First-principles data

Q: What does DFT (PBEsol) give for YAlO3 (P3m1) (under 2 GPa pressure)?
A: The lowest optical phonon at the zone centre (negative if imaginary) is 145.3 cm⁻¹.

Task: estimate the r2SCAN meta-GGA result for a 2D sheet of LaI2.
Answer: lowest optical phonon at the zone centre (negative if imaginary) 63.98 cm⁻¹

Q: What does DFT (PBE) give for hexagonal CsMgCl3 (P63/mmc)?
A: The lowest optical phonon at the zone centre (negative if imaginary) is 29.31 cm⁻¹.

Q: What does MACE-MPA-0 (machine-learned potential) give for ZrTaSi2 (R-3m) ((0001)-plane biaxial strain: +2%, cell clamped out of plane)?
A: The lowest optical phonon at the zone centre (negative if imaginary) is 126.1 cm⁻¹.

Task: estimate the DFT (PBEsol) result for ZrS2 (P2_1/c).
Answer: lowest optical phonon at the zone centre (negative if imaginary) 77.67 cm⁻¹

Q: What does PBE+D3(BJ) give for Al2SeS (R3m)?
A: The lowest optical phonon at the zone centre (negative if imaginary) is 73.59 cm⁻¹.

Task: estimate the PET-MAD-S 1.6 (machine-learned potential) result for cubic perovskite BaMoO3 (Pm-3m) (at 10 GPa).
Answer: lowest optical phonon at the zone centre (negative if imaginary) 162.6 cm⁻¹

Task: estimate the r2SCAN meta-GGA result for δ-WN (P-6m2) (-2.25% biaxial strain in the (0001) plane, other dimensions held).
Answer: lowest optical phonon at the zone centre (negative if imaginary) 506.8 cm⁻¹

Q: What does DFT (PBE) give for ordered Si0.5Ge0.5 (R-3m) (+1% (0001) biaxial strain)?
A: The lowest optical phonon at the zone centre (negative if imaginary) is 84.93 cm⁻¹.

Task: estimate the PET-OMat-S (machine-learned potential) result for Co2Fe3 (C2/m).
Answer: lowest optical phonon at the zone centre (negative if imaginary) 198.4 cm⁻¹

Task: estimate the r2SCAN meta-GGA result for Ti2ZrHfO8 (Cm) (uniaxial ε_[010] = -3%, ε⊥ = 0).
Answer: lowest optical phonon at the zone centre (negative if imaginary) 99.12 cm⁻¹, mean electronic relative permittivity 4.502 and long-wavelength refractive index (mean over directions) 2.122

Q: What does EAM (force field) give for CuTi (P3m1)?
A: The lowest optical phonon at the zone centre (negative if imaginary) is 34.68 cm⁻¹.

Task: estimate the DFT (PBE) result for HgPbS2 (I4/mcm).
Answer: lowest optical phonon at the zone centre (negative if imaginary) -56.03 cm⁻¹

Task: estimate the PBE+D3(BJ) result for MoWO2S2 (P-6m2).
Answer: lowest optical phonon at the zone centre (negative if imaginary) 24.63 cm⁻¹

Task: estimate the DFT (PBEsol) result for SnHfPb2O6 (I4mm) (in the unit cell of Pb2HfTiO6).
Answer: lowest optical phonon at the zone centre (negative if imaginary) -136.5 cm⁻¹, mean electronic relative permittivity 6.056, long-wavelength refractive index (mean over directions) 2.461 and birefringence (extraordinary less ordinary index) -0.064

Task: estimate the DFT (PBE) result for Cu3AuOS (R3m).
Answer: lowest optical phonon at the zone centre (negative if imaginary) 27.67 cm⁻¹